Q: What does GGA-PBEsol give for Ba5As2 [#15]?
A: The density of states within about 0.4 eV of the Fermi level is 0.978 states/eV per atom, the shear modulus (Hill average) is 10.91 GPa, the Young's modulus (Hill average) is 27.70 GPa and the Poisson's ratio (Hill average) is 0.270.

Task: estimate the optB88-vdW result for Nb2WAlC2 [#186].
Answer: density of states within about 0.4 eV of the Fermi level 0.405 states/eV per atom

Q: What does GGA-PBEsol give for Ga substituting for In in InAl2C [P63/mmc] (1 in 8)?
A: The density of states within about 0.4 eV of the Fermi level is 0.181 states/eV per atom.

Q: What does DFT-LDA give for a Pb dopant on a Ga site (4-fold site) in In4Ga2N5As [#1] (1 in 4)?
A: The density of states within about 0.4 eV of the Fermi level is 0.077 states/eV per atom.

Task: estimate the DFT-LDA result for MgNbPt2 [#123].
Answer: density of states within about 0.4 eV of the Fermi level 0.431 states/eV per atom

Q: What does AM05 give for Nb5Ru [#65]?
A: The density of states within about 0.4 eV of the Fermi level is 0.848 states/eV per atom.

Q: What does HSE12s give for a neutral Al vacancy (6-fold site) in In6Al7 [R-3m] (26-atom cell)?
A: The density of states within about 0.4 eV of the Fermi level is 0.367 states/eV per atom.

Task: estimate the HSE result for a Ge dopant on a Si site (next to 6 Sc and 3 Zr) in ScZrSi [#157] (1 in 18).
Answer: density of states within about 0.4 eV of the Fermi level 0.757 states/eV per atom

Q: What does DFT-LDA give for ordered Ge2.5Si1.5C3 [#1]?
A: The density of states within about 0.4 eV of the Fermi level is 0.103 states/eV per atom.

Q: What does GFN1-xTB (tight binding) give for the neutral Si vacancy (site 5 of 6) in ordered Sn0.5Si1.5GeC [#6] (32-atom cell)?
A: The density of states within about 0.4 eV of the Fermi level is 0.298 states/eV per atom.

Task: estimate the vdW-DF2 result for an In dopant on a Pd site (10-fold site) in Hf2VPd2Ni2As4 [#6] (1 in 6).
Answer: density of states within about 0.4 eV of the Fermi level 0.492 states/eV per atom, spin polarisation near the Fermi level 21.85 %, net spin moment of the cell 4.339 μB and largest spin moment on one atom 1.522 μB

Task: estimate the HSE result for La4PdAg3 [#123].
Answer: density of states within about 0.4 eV of the Fermi level 0.736 states/eV per atom

Task: estimate the r2SCAN+rVV10 result for a neutral Cu-on-Si antisite (next to 6 Cu, 2 Hf and 1 Ti) in Hf2TiCu4Si4 [C2/m] (33-atom cell).
Answer: density of states within about 0.4 eV of the Fermi level 0.402 states/eV per atom

Q: What does r2SCAN+rVV10 give for a neutral Pd-on-Ti antisite defect in Sr2TiPd3As4 [#115] (40-atom cell)?
A: The density of states within about 0.4 eV of the Fermi level is 0.378 states/eV per atom.

Q: What does r²SCAN give for a Sc dopant on a Nb site in NbPt6In [#123] (1 in 4)?
A: The density of states within about 0.4 eV of the Fermi level is 0.401 states/eV per atom.

Task: estimate the HSE result for Ag substituting for Pd in Fe3Pd4Ni [C2/m] (1 in 16) (remark: doubtful: the cell isn't fully relaxed).
Answer: density of states within about 0.4 eV of the Fermi level 0.266 states/eV per atom, spin polarisation near the Fermi level -31.09 %, net spin moment of the cell 48.97 μB and largest spin moment on one atom 3.615 μB

Task: estimate the rVV10 result for a Rh dopant on a Pt site in TiPtSe3Te [#156] (1 in 4).
Answer: density of states within about 0.4 eV of the Fermi level 0.585 states/eV per atom

Q: What does HISS give for W substituting for Ti (next to 8 Ti and 4 Zn) in Ti4AuZn [P4/mmm] (1 in 16)?
A: The density of states within about 0.4 eV of the Fermi level is 0.459 states/eV per atom.

Q: What does HSE give for a neutral Zn-on-Sc antisite defect in Mg4ScZn5 [#123] (40-atom cell)?
A: The density of states within about 0.4 eV of the Fermi level is 0.307 states/eV per atom.

Task: estimate the OFR2 result for Co2Sb2TeS [P21] (remark: doubtful: the average over energy may be far from the value at the Fermi level itself, and can even change the other way).
Answer: density of states within about 0.4 eV of the Fermi level 0.293 states/eV per atom

Task: estimate the EV93 result for Zr substituting for Hf in ScHf2Co4Si4 [C2/m] (1 in 6).
Answer: density of states within about 0.4 eV of the Fermi level 0.647 states/eV per atom

Q: What does HSE give for Pb substituting for Sn in Au5Sn [R32] (1 in 4)?
A: The density of states within about 0.4 eV of the Fermi level is 0.222 states/eV per atom.

Q: What does optB88-vdW give for a N dopant on a S site (site 3 of 3) in Ta2WS5Se [#8] (1 in 20)?
A: The density of states within about 0.4 eV of the Fermi level is 0.487 states/eV per atom.

Q: What does GGA-PBEsol give for NbVP [P31m]?
A: The density of states within about 0.4 eV of the Fermi level is 0.617 states/eV per atom.